Crystal & Case & Theory & Remark & O K-edge XANES peak height (absolute cross section, peak 1 of 3) [Mb] & Maximum cross-section σ_max of O K-edge absorption peak 2 of 3 [Mb] & σ_peak (O K-edge XAS, peak 3 of 3) [Mb] \\
\hline
low-density non-crystalline InGaZnO4 (mass density 5.24 g/cm³) & O atom (neighbours Ga at 1.86 Å (which has 4 O), Zn at 1.95 Å (4 O), In at 2.11 Å (5 O)), defect-free, quenched sample 1, 1 eV broadening, energy scale calibrated to ZnO's measured peak & r²SCAN with a full core hole & not checked against measurements; a learned potential made the glass & 0.92 & 0.92 & 0.38 \\